{"formula": "MoCr2MnAl2", "sg": "P4mm", "xc": "r2SCAN meta-GGA", "ΔHf [eV per atom]": -0.12}
{"formula": "Mg2Mo3O8", "sg": "P63mc", "case": "N on O's site, site 2a at 0 0 0.05", "xc": "r2SCAN with HSE06 band edges", "acceptor ionization energy (0/−) [eV]": 1.50, "transition level ε(0/−) measured down from the CBM [eV]": 1.49}
{"formula": "Ba2Mn2As2O(001) surface", "sg": "C2/m, monoclinic", "case": "terminated by Ba over As, from the bulk band edges", "xc": "HSE06 hybrid DFT", "EA [eV]": 1.77}
{"formula": "RbH2PO3(011) surface", "sg": "P21/c, monoclinic", "case": "terminated by H over H2O4, from the bulk band edges", "xc": "HSE06 hybrid DFT", "EA [eV]": -0.44}
{"formula": "UNi2B2C(101) surface", "sg": "I4/mmm, tetragonal", "case": "terminated by Ni over B", "xc": "r2SCAN meta-GGA", "workfunction [eV]": 4.74}
{"formula": "YAlGe(001) surface", "sg": "Cmcm, orthorhombic", "case": "terminated by Al over YGe", "xc": "r2SCAN meta-GGA", "workfunction [eV]": 4.26}
{"formula": "wurtzite AlN", "case": "silver hopping between interstitial positions, +1 charge state", "xc": "CCSD(T) embedded in RPA+", "remark": "this method missed its lab check", "Em in the (0 0 1) plane [eV]": 0.99}
{"formula": "NaGe3P3(110) surface", "sg": "Pmc21, orthorhombic", "case": "terminated by P over Na, from the bulk band edges", "xc": "r2SCAN meta-GGA", "EA [eV]": 3.44}
{"formula": "Mo0.619Cr0.381Si2", "sg": "P6222", "case": "random alloy", "xc": "HSE06 hybrid DFT", "calculated band gap [eV]": 0.98}
{"formula": "Y2ScIrGa3Ge2", "sg": "Amm2", "case": "(001) surface, ending in 2 Ge over Sc", "xc": "r2SCAN meta-GGA", "workfunction [eV]": 4.64}
{"formula": "NpAl2", "sg": "Fd-3m", "case": "(100) surface, ending in half a plane of Al over Np", "xc": "r2SCAN meta-GGA", "E_surf [J m-2]": 1.56}
{"formula": "Li13Sn5(0001) surface", "sg": "P-3m1, trigonal", "case": "terminated by a half-occupied layer of Li over Li and Sn", "xc": "r2SCAN meta-GGA", "vertical relaxation of surface lithium (negative towards the centre of the slab) [angstrom]": -0.66}
{"formula": "InS", "sg": "R3m, rhombohedral", "xc": "HSE06 hybrid DFT", "calculated monolayer bandgap Eg [eV]": 2.76}
{"formula": "LaRh2Ga2(001) surface", "sg": "P4/nmm, tetragonal", "case": "terminated by Ga over 2 Rh and, on the other side, terminated by La over Rh", "xc": "r2SCAN meta-GGA", "surface energy averaged over both terminations [J m-2]": 1.45, "mean tensile surface stress τ (in-plane average) [N/m]": 1.5}
{"formula": "Na2Mg2NiH6", "sg": "Pnma, orthorhombic", "case": "vacant magnesium site", "xc": "r2SCAN with HSE06 band edges", "remark": "further charges may be stable", "unpaired electron count at charge 0": 0.00, "unpaired electron count at charge -1": 1, "unpaired electron count at charge -2": 0.00}
{"formula": "SiTe", "sg": "Cmc21, orthorhombic", "xc": "r2SCAN+rVV10", "E_exfol [meV/Å^2]": 19.1, "layer exfoliation energy (ΔE_exf) [meV/atom]": 74, "monolayer ionization energy [eV]": 4.64, "single-layer electron affinity [eV]": 3.90}